{"formula": "Cu3Al", "sg": "Pmmn", "case": "(100) surface, 8.3 Å film", "xc": "r2SCAN+D4", "remark": "doubtful: it includes the strain energy of another functional's geometry", "surface energy [J/m2]": 1.77}
{"formula": "GeSiO4", "sg": "P-42_1m, no. 113", "case": "(100) surface, film thickness 6.5 Å", "xc": "MACE-MPA-0 (machine-learned potential)", "surface energy [J/m2]": 0.96}
{"formula": "InAlSb2", "sg": "R3m", "case": "(11-20) surface, 9.1 Å film", "xc": "PET-MAD-S 1.6 (machine-learned potential)", "surface energy [J/m2]": 0.53}
{"formula": "Pd2Au", "sg": "Cmcm, no. 63", "case": "(001) surface, film thickness 7.9 Å", "xc": "PBEsol", "surface energy [J/m2]": 1.71}
{"formula": "Pd6GeSi2", "sg": "P-62m, no. 189", "case": "(10-10) surface, film thickness 17.0 Å", "xc": "r2SCAN", "surface energy [J/m2]": 1.50}
{"formula": "GaAlAs2", "sg": "Cm, no. 8", "case": "(010) surface, film thickness 4.0 Å", "xc": "PBEsol", "surface energy [J/m2]": 0.59}
{"formula": "manganese diselenide (MnSe2)", "sg": "Pa-3, no. 205", "case": "(001) surface, film thickness 5.8 Å", "xc": "MACE-MPA-0 (machine-learned potential)", "remark": "not the ground state", "surface energy [J/m2]": 0.27}
{"formula": "PtNiGeSi", "sg": "Pmn2_1, no. 31", "case": "(100) surface, film thickness 7.1 Å", "xc": "PBE", "remark": "doubtful: it includes the strain energy of another functional's geometry", "surface energy [J/m2]": 1.42}
{"formula": "Tl6TeO6", "sg": "R-3", "case": "(0001) surface, 3.7 Å film", "xc": "PBE", "surface energy [J/m2]": 0.04}
{"formula": "GaAlNAs", "sg": "P3m1, no. 156", "case": "(11-20) surface, film thickness 3.6 Å", "xc": "PET-OMat-S (machine-learned potential)", "surface energy [J/m2]": 0.07}
{"formula": "YSc5N6", "sg": "C2/m, no. 12", "case": "(100) surface, film thickness 14.3 Å", "xc": "PET-OMat-S (machine-learned potential)", "surface energy [J/m2]": 2.62}
{"formula": "SbVSe4", "sg": "Imma", "case": "(110) surface, 5.2 Å film", "xc": "PBEsol", "surface energy [J/m2]": 0.24}
{"formula": "Si5C", "sg": "P3m1, no. 156", "case": "(11-20) surface, film thickness 7.2 Å", "xc": "PET-OMAD-S (machine-learned potential)", "surface energy [J/m2]": 1.04}
{"formula": "GaInAsBi", "sg": "P3m1", "case": "(11-20) surface, 8.7 Å film", "xc": "PET-OMat-S (machine-learned potential)", "surface energy [J/m2]": 0.30}
{"formula": "Ta5NbC6", "sg": "C2/m, no. 12", "case": "(100) surface, film thickness 14.2 Å", "xc": "PBEsol", "surface energy [J/m2]": 3.66}
{"formula": "h-BN-type magnesium oxide", "case": "(10-10) surface, film thickness 12.2 Å", "xc": "PBE", "surface energy [J/m2]": 1.07, "experiment": "MgO (phase not stated): surface energy = 1.2 J/m² (single crystal, 77 K, approximate mean effective surface energy to initiate cleavage, pre-cracked and tested at -196 C, double-cantilever beam cleavage)"}